First-principles data

| crystal | space group | system | theory | remark | self-trapping energy [eV] |
|---|---|---|---|---|---|
| AgHg2AlTe4 | I-42m | self-trapped hole | r2SCAN+rVV10 | no self-trapped carrier was found | 0.00 |